DFT results

formula & space group & theory & result \\
\hline
tetragonal C1 N1 V1 Zr1 & P4/nmm & HISS+SOC & density of states within about 0.2 eV of the Fermi level 0.281 states/eV per atom \\
cubic Pd1 Rh1 V6 & Pm-3 & DFT-PBEsol & lowest optical phonon at the zone centre (negative if imaginary) 122.0 cm⁻¹; electron-phonon coupling constant λ 0.849; electrons' mean free path at 300 K 1.846 nm \\
orthorhombic Sn2 Zr1 & Cmcm & DFT-PBEsol & formation energy -0.5 eV/atom \\
Cd2MgSeTe2 & Cm & PET-MAD-S 1.6 (machine-learned potential) & shear modulus (Hill average) 13.60 GPa; Young's modulus (Hill average) 36.65 GPa; Poisson's ratio (Hill average) 0.348; longitudinal speed of sound in a polycrystal 3.418 km/s; transverse speed of sound in a polycrystal 1.651 km/s; elastic Debye temperature 173.4 K \\